Calculated properties

crystal, system, theory, remark, result
Ar at the coincidence interface of Cu(111) with Ru(0001), "substituting on the most open Cu site, one solute atom per 0.72 nm², matched at 13:12 surface cells, rotated by 16.1°, Ru strained by -2.7% and -2.7%", r²SCAN, "not checked against measurements; an idealized interface, with no sites tried inside the Ru", segregation energy relative to a substitutional site in bulk Cu (negative = favorable segregation) -0.54 eV
Bi segregated at the Σ9 (114)[1-10] symmetric tilt grain boundary in fcc Cu, "substituting for Cu 3.2 Å from the boundary plane, one solute atom per 1.08 nm²", r²SCAN, this method missed its lab check, segregation energy relative to a substitutional site in bulk Cu (negative = favorable segregation) -0.08 eV
Mo dopant at the coincident-lattice interphase boundary between Cu(111) and body-centred cubic Ta(110), "substituting on the most compressed Cu site, one solute atom per 0.78 nm², matched at 14:10 surface cells, rotated by 10.2°, Ta strained by 3.1% and -2.7%", r²SCAN, "not checked against measurements; an idealized interface, with no sites tried inside the Ta", segregation energy relative to a substitutional site in bulk Cu (negative = favorable segregation) -0.15 eV
Ta at the Cu(111)/C-terminated 3C-SiC(-1-1-1) coincidence interface, "one solute atom per 0.72 nm², matched at 13:9 surface cells, rotated by 13.9°, SiC strained by -1.4% and -1.4%", PBEsol, "not checked against measurements; an idealized interface, with no sites tried inside the SiC", "impurity segregation energy from substitutional solution in bulk copper, energetically most favourable site (negative if bound) -1.67 eV"
Mo segregant at the Ti-terminated Cu(111)/TiN(111) coincidence interface, "one solute atom per 0.66 nm², matched at 4:3 surface cells, rotated by 30°, TiN strained by -2.4% and -2.4%", r²SCAN, "not checked against measurements; an idealized interface, with no sites tried inside the TiN", "impurity segregation energy from substitutional solution in bulk copper, energetically most favourable site (negative if bound) -1.00 eV"